First-principles data

We ran HSE06 on r2SCAN geometries on an In atom (neighbours O at 2.12, 2.13, 2.14, 2.15, 2.27 and 2.32 Å; nearest metal Ga at 3.18 Å; 4.86 Å from the defect) at an O vacancy (charge +1; the missing O was bonded to 2 In and 1 Zn; nearest metals Zn at 1.9 Å, In at 2.0 Å, In at 2.0 Å, Ga at 3.3 Å and Zn at 3.6 Å) in a-InGaZnO4 (cooling rate 3 K/ps) (remark: not checked against measurements; a learned potential made the glass; this method's Ga and In couplings were 30 to 70% too small in two measured radicals; the isotropic part lacks core polarization; this form is never the stable one in HSE06) and found that its isotropic part of the ¹¹⁵In hyperfine tensor is 134 MHz, its smallest-magnitude principal value of the ¹¹⁵In hyperfine tensor is 128 MHz, its principal value of A(¹¹⁵In) with the second-largest magnitude is 129 MHz and its principal ¹¹⁵In hyperfine coupling constant of greatest magnitude is 144 MHz. When an In atom (neighbours O at 2.08, 2.08, 2.21 and 2.37 Å; nearest metal In at 3.06 Å; 2.01 Å from the defect) with the most spin in its sphere at an O vacancy (charge +1; the missing O was bonded to 4 In; nearest metals In at 2.0 Å, In at 2.3 Å, In at 2.4 Å, In at 2.8 Å and In at 4.0 Å) in amorphous In2O3 is calculated with HSE06 on r2SCAN geometries (remark: not checked against measurements; a learned potential made the glass; it may ionize in a larger cell; this method's Ga and In couplings were 30 to 70% too small in two measured radicals; the isotropic part lacks core polarization; this form is never the stable one in HSE06), the isotropic part of the ¹¹⁵In hyperfine tensor is 3590 MHz, the smallest-magnitude principal value of the ¹¹⁵In hyperfine tensor is 3515 MHz, the principal value of A(¹¹⁵In) with the second-largest magnitude is 3521 MHz and the principal ¹¹⁵In hyperfine coupling constant of greatest magnitude is 3734 MHz.